freestanding (001) film of orthorhombic TiO<sub>2</sub> (brookite, space group Pbca) with a thickness of 6 cation layers, nitrogen incorporated at both surfaces, 1 × (2 N replacing 3 O) per side in each 50 Å² surface cell, axes of the 9.2 × 5.4 × 5.1 Å cell | PBEsol on r2SCAN+rVV10 geometries (remark: not checked against measurements; these methods wrongly put other TiO2 phases below rutile) | energy relative to the bulk rutile (P42/mnm) phase and free NH3 and H2O at 0 K 557.9 meV per cation | energy of the crystal that it was cut from relative to the bulk rutile (P42/mnm) phase -41.9 meV per cation